DFT results

When Al$_2$Mo$_2$V$_3$ in C2/m (with the lattice vectors of Hf$_2$V$_3$Mo$_2$) is calculated with r2SCAN+SOC, the DOS within ~0.2 eV of E$_F$ is 0.732 states/eV per atom. We ran HLE17 on C4H12I4N2 in P-1 and found that its reciprocal of the direction-averaged inverse hole effective mass is 1.833 m₀. We ran GGA-PBEsol on Ga$_2$GePbY$_3$ in Cm (remark: without LO-TO splitting) and found that its highest-frequency Γ mode without LO–TO splitting is 256 cm-1. We ran r²SCAN on Al$_3$Cu$_2$Rh in P$\bar{3}$m1 and found that its atomic volume is 13.0 A^3/atom. We ran GGA-PBEsol on Co$_3$MoRuTi in R3m and found that its DOS within ~0.2 eV of E$_F$ is 1.574 states/eV per atom. When Br$_8$C$_{10}$ in P2$_1$/c is calculated with SevenNet-0+D3(BJ) (machine-learned potential), the softest optical mode frequency at q = 0 (negative if unstable) is 19.42 cm-1. When CaNb$_2$O$_8$Zr in I$\bar{4}$m2 is calculated with GGA-PBEsol, the energy at which optical absorption first reaches 10 per micrometre is 4.238 eV, the reflectivity at 589 nm is 15.62 %, the refractive index n (λ = 589 nm) is 2.307, the extinction coefficient k at 589 nm is 0.000, the refractive index n (λ = 193 nm) is 2.424 and the extinction coefficient k at 193 nm is 1.384. We ran GGA-PBEsol on InS$_2$Se$_2$Ta$_2$ in Cm and found that its calculated energy band gap is 0.00 eV. When ordered Mg$_{0.5}$Zn$_{1.5}$LaAl$_2$ in P$\bar{4}$m2 is calculated with GGA-PBEsol, the compression modulus is 72 GPa. We ran HSE06+D3 on C$_{16}$H$_{12}$N$_8$Se$_2$ in P$\bar{1}$ (under 4.5 GPa) and found that its cell parameter a is 5.261 Å, its b-axis length is 6.940 Å, its cell length c is 9.441 Å, its theoretical density is 2.333 g cm⁻³, its average nearest-neighbor distance is 1.190 Å and its shortest center-to-vertex distance in the H coordination polyhedron is 1.029 Å. When AlPdPt$_2$ in P4/mmm is calculated with OFR2, the atomic volume is 14.5 A^3/atom. When Si$_5$Sn in C222 is calculated with mBEEF, the effective mass of electrons is 0.31 m₀. When MgPb$_3$Se$_4$ in I4/mmm is calculated with r²SCAN, the energy at which optical absorption first reaches 10 per micrometre is 1.864 eV, the reflectivity at 589 nm is 45.49 %, the refractive index n (λ = 589 nm) is 4.946, the extinction coefficient k at 589 nm is 0.970, the refractive index n (λ = 193 nm) is 1.331 and the extinction coefficient k at 193 nm is 1.541. When As$_3$GeZr$_2$ in P$\bar{4}$m2 is calculated with PET-MAD-S 1.6 (machine-learned potential) (remark: without LO-TO splitting), the highest-frequency Γ mode without LO–TO splitting is 208 cm-1. When AgSSeY in P2$_1$ (under 4 GPa) is calculated with r²SCAN, the effective mass of electrons is 0.51 m₀. We ran MACE-MPA-0 (machine-learned potential) on Ag$_6$Co in R$\bar{3}$ (remark: without LO-TO splitting) and found that its highest-frequency Γ mode without LO–TO splitting is 152 cm-1.